DFT results

r2SCAN on r2SCAN+rVV10 geometries gives a C atom (bonded to 2 H, and to O and Si of the surface) of intact adsorbed CH2 on SiO₂(0001) (α-quartz, 9.7 geminal silanols/nm²) (surface concentration Γ = 0.70 nm⁻²) (remark: at best metastable, as a reacted form is lower) a Bader charge of C (ground state) of -0.23 e, a Bader charge of C (with the core hole, counting its charge) of -0.74 e and an adsorbate's gain of Bader electrons with the core hole (which overstates the charge transfer) of 0.61.
DFT (PBEsol) predicts that the Ru-doped Σ9 (221)[1-10] symmetric tilt grain boundary in fcc Rh (1.15 at/nm² of solute) (remark: the same calculation in r2SCAN missed its lab check) has a segregation energy from its most stable site in bulk Rh (negative if bound) (most stable site) of -0.05 eV.
r2SCAN ΔSCF on r2SCAN+rVV10 geometries predicts that an N atom (in C9H17N2Zr; bonded to 2 C and Zr, and to Ga of the surface) of the adsorbed product of the step O-H* + ZrCp(NMe2)3 → O-Zr(C5H5)(NMe2)2* + HNMe2 on hydroxylated β-Ga₂O₃(010) surface with 5.8 terminal and 5.8 bridging OH groups per nm² (surface concentration Γ = 0.73 nm⁻²) (remark: not checked against measurements; the product may have lower forms) has a core-level N 1s binding-energy shift (relative to N bonded to 2 C and Zr in gaseous ZrCp(NMe2)3, a mean over 3 such atoms) of 0.07 eV, an initial-state part of the N 1s shift (relative to N bonded to 2 C and Zr in gaseous ZrCp(NMe2)3, a mean over 3 such atoms) of 1.04 eV and a final-state (screening) part of the N 1s shift (relative to N bonded to 2 C and Zr in gaseous ZrCp(NMe2)3, a mean over 3 such atoms) of -0.97 eV.
optB86b-vdW on r2SCAN geometries gives substitutional niobium on the ruthenium site in ruthenium aluminide (Pm-3m, no. 221) (remark: not checked against measurements) a solution energy (against bulk Nb and bulk Ru) of 0.67 eV.
transition-state theory on r2SCAN+rVV10 predicts that the reaction In-O + H2 → In-H + H-O of one molecule with one In-O bond in amorphous In2O3 (at one 2.24 Å bond picked as typical, with the attacked In bonded to 6 O, and the leaving O to 4 In at angles of 97°, 99° and 111° to the bond) (remark: not checked against measurements; a learned potential made the glass; the search is unsure in glasses with a metal; reducing the cations instead may be far more favourable; no tunnelling or back reaction) has a log10 of the rate constant in s⁻¹ (once the molecule is beside the bond, 400 °C) of 10.4, a log10 of the rate per bond in s⁻¹ (in equilibrium with the gas at 1 bar, 400 °C) of -7.5, a log10 of the rate constant in s⁻¹ (once the molecule is beside the bond, 900 °C) of 11.5 and a log10 of the rate per bond in s⁻¹ (in equilibrium with the gas at 1 bar, 900 °C) of -1.5.
PBEsol on HSE06 geometries predicts that a pair made of substitutional tantalum on the zirconium site and substitutional strontium on the zirconium site in baddeleyite (zirconium oxide) (charge 0, spin 1/2, about C1 symmetry, nucleus: Zr with 7 O at 2.04 to 2.24 Å, 3.13 Å from the atom with the most spin) (remark: this charge is never the stable one; the isotropic part is numerically unsure by about 3 MHz; the isotropic part lacks core polarization) has an isotropic ⁹¹Zr hyperfine coupling a of 4.43 MHz.
B2GP-PLYP-D3(BJ)//ωB97X-D3(BJ) predicts that gaseous VCpF⁻ (quintet, anion of: (cyclopentadienyl)fluorovanadium) (remark: the singlet is spin-contaminated, so the true gap may differ much; a ground state's spin is unsure; the ion is at best metastable) has an electronic energy of the singlet relative to the quintet of 0.21 eV.
PBEsol + non-self-consistent spin-orbit coupling on rescaled r2SCAN geometries gives an unsupported (10-11) film with a thickness of 0.78 nm, made of tantalum disilicide (P6₂22, no. 180) (20 atomic planes, both surfaces truncated at the Si plane 0.67 Å above the next Si plane) a density of states at the Fermi level of 0.461 states/(eV atom).
HISS predicts that a pair made of a substitutional nitrogen impurity and a substitutional aluminum impurity in diamond cubic silicon (spin-polarized, total moment 0 μB at charge state 0 and 1 μB at charge state -1) (remark: such values missed their lab check) has a vertical photoionization energy (electron release from charge -1) of 1.02 eV and a vertical emission energy if radiative (hole capture at charge -1) of 0.40 eV.
RPBE//rev-vdW-DF2 gives the reaction Hf(CH3O)(MeCp)* → Hf(MeCp)* + CH3O* on Si-terminated HfSi(210) (axes b < c < a) (remark: this method puts whole depositions too far uphill) a reaction energy (each species adsorbed separately) of 0.77 eV.
RPBE//r2SCAN+rVV10 predicts that the etch step *TaBr2 + *Br → TaBr3(g) (the Ta is an adatom, and takes Br from the terrace) on (110) surface of tantalum carrying 3.3 Br per nm² on the terrace (surface area of 1.23 nm² per cell) (remark: not checked against measurements; other bonds change too) has an activation barrier of 0.91 eV and a reverse barrier (from an intermediate) of 0.27 eV.
r2SCAN-D4/SMD//B3LYP-D4 gives the Si-O hydrolysis step in acidic wet etching of SiGe (modeled by the SiH₂(GeH₃)-OH cluster) with aqueous H₃O⁺ (with 3 extra explicit water molecules and 1 M etchant, via an associative route) (remark: this method missed its lab check; in ωB97M-V/SMD it lies below a neighboring minimum, so is no barrier from that side; probably too high, as the hydronium must stay beside the bond) a Gibbs energy of the first transition state relative to the separated reactants (Si-O forms and H transfer, 25 °C) of 41.7 kJ/mol and a Gibbs energy of the second transition state relative to the separated reactants (Si-O breaks and H transfer, 25 °C) of 44.0 kJ/mol.
DFT (r2SCAN) gives an In atom (bonded to 5 O; 2.99 Å from the defect) at an O vacancy holding two H (charge +2; as one H on metal and a hydroxyl; the missing O was bonded to 2 In and 2 Ga; nearest metals Ga at 2.0 Å, In at 2.3 Å, Ga at 2.3 Å, In at 3.0 Å and In at 3.3 Å) in amorphous In-Ga oxide (In:Ga = 1:1) (remark: such values missed their lab check, which had only other elements; a learned potential made the glass; the sign means little, as η is near 1) a quadrupole coupling C_Q of ¹¹⁵In of 242 MHz and a field-gradient asymmetry η of 0.98.
RPBE//rev-vdW-DF2 gives AlCl₃* → AlCl₂* + Cl* over Al-terminated Al₃Ti(110) in the presence of 8.6 CH₃ per nm² (in-plane cell area 1.4 nm²) (remark: the surface itself rearranges; the layer rearranges into a lower form than its reference; an adsorbed state may be short-lived; the layer has a lower arrangement that the search missed; the barrier may be far too high, as the path may not begin at the reactant's lowest pose; counts from the reactant's rearranged layer; the top may be too high, as its layer is in a higher form than the reactant's; the layer is metastable; only an estimate, as no saddle converged; the reactant is unbound in this method, so this means little) an activation barrier from the adsorbed reactant of 3.38 eV.
hybrid DFT (HSE06) gives a pair made of substitutional yttrium on the zirconium site and substitutional tantalum on the hafnium site in ordered Hf₀.₅Zr₀.₅O₂ (Pc, no. 7) (polar orthorhombic phase, Hf and Zr in alternate (001) planes, charge +1, spin 1/2, about C1 symmetry, nucleus: Zr with 7 O at 1.98 to 2.32 Å, 3.1 Å from the atom with the most spin) (remark: a lower, rearranged state exists) a quadrupole coupling eQVzz/h of ⁹¹Zr of 30.2 MHz, a field-gradient asymmetry η of 0.85, a net spin on the atom (in its Voronoi cell) of -0.006 electrons, a net s spin on the atom (in its PAW sphere) of -0.001 electrons and a net d spin on the atom (in its PAW sphere) of -0.004 electrons.
r2SCAN+rVV10 predicts that the etch step (*Ge)GeBr3 + HF(g) + H2O(g) → *GeH + GeBr3F(g) + H2O(g) (HF breaking the last Ge-Ge back bond, with H2O as the proton's relay) on H-terminated Ge(111) (one H per surface Ge atom) (simulation cell of 1.25 nm²) has a length of the new Ge-H bond in the product of 1.54 Å.
hybrid DFT (HSE06) gives Sb on La's site in hexagonal La2O3 (P-3m1) (charge -1, spin 1/2, about Cs symmetry, nucleus: O with 3 La at 2.28 to 2.33 Å, 3.02 Å from the atom with the most spin) (remark: this charge is never the stable one; the sign means little, as η is near 1) a quadrupole coupling eQVzz/h of ¹⁷O of 0.99 MHz and a field-gradient asymmetry η of 0.92.
HSE06-D3(BJ)//r2SCAN+rVV10 predicts that the etch step *Al + *OH + HF(g) + H2O(g) → *Al-F + H2O(g) + H2O(g) (HF turning OH into H2O, with H2O as the proton's relay) on Al₂O₃(1-102) (α phase) with a hydroxylated surface of 4.1 terminal and 4.1 bridging OH per square nanometre (simulation cell of 1.22 nm²) (remark: not checked against measurements; a higher saddle may lie on the way; the barrier may be largely the molecule's release from another site; the saddle covers only a later part of the step; the saddle covers only part of the step) has a reverse barrier (from the adsorbed products) of 2.40 eV.
rev-vdW-DF2 gives CH3CH2CH2N(CH3)CH3 adsorbed on Ni/Si-terminated NiSi(010) (axes b < a < c) (remark: this method missed its lab check) an adsorption energy (negative if bound) of -1.28 eV and a formation energy (against CH4(g), NH3(g) and H2(g)) of 2.56 eV.
DD-RSH-CAM gives an interstitial chlorine atom in ordered GeSe₀.₂₅S₀.₇₅ (P-1, no. 2) (chemically ordered alloy) (remark: this charge state isn't settled) a distance from the Cl atom to its nearest neighbour, Ge (charge +1) of 2.12 Å and a distance from the Cl atom to its nearest neighbour, Ge (charge -1) of 2.22 Å.
DD-PBE0 on HSE06 geometries gives a pair made of the oxygen vacancy and substitutional aluminum on the silicon site in hafnium orthosilicate (I4₁/amd, no. 141) (charge 0, spin 1/2, about Cs symmetry, nucleus: Hf with 8 O at 2.11 to 2.28 Å, 3.63 Å from the atom with the most spin) (remark: the isotropic part lacks core polarization) an isotropic ¹⁷⁷Hf hyperfine coupling a of 23.2 MHz and an axial ¹⁷⁷Hf hyperfine coupling b (A∥ = a + 2b) of 1.40 MHz.
DFT (r2SCAN) gives an In atom (bonded to 5 O and 1 H; to 6 O without the defect; 2.08 Å from the defect) at an O vacancy holding one H (charge +1; as H on metal; the missing O was bonded to 4 In; nearest metals In at 2.1 Å, In at 2.1 Å, In at 2.4 Å, In at 2.5 Å and Ga at 3.4 Å) in amorphous In-Ga oxide (In:Ga = 2:1) (remark: not checked against measurements; a learned potential made the glass; without the cell's charged background, about 0.2 eV higher per unit of positive charge; with the core hole its sign may differ) an initial-state In 1s binding-energy shift (relative to its element's mean in the defect-free film) of 0.32 eV and an initial-state In 1s binding-energy shift (relative to the same atom without the defect) of 0.39 eV.
RPBE on r2SCAN geometries gives chromium hopping between interstitial positions in molybdenum monocarbide (P-6m2, no. 187) (remark: not checked against measurements) a migration barrier (within the (001) plane) of 1.53 eV, a upper bound on the migration barrier (in all three dimensions) of 2.86 eV and a solution energy at the highest saddle (against bulk Cr) of 7.85 eV.
DFT (r2SCAN) gives a pair made of substitutional titanium on the hafnium site and substitutional fluorine on the oxygen site in m-hafnium dioxide (charge +1, on the O site with 3 Hf at 2.04 to 2.14 Å, atom: Ti with 6 O at 1.89 to 2.27 Å and 1 F at 2.14 Å, part of the defect) a Bader charge of Ti (ground state) of 2.32 e.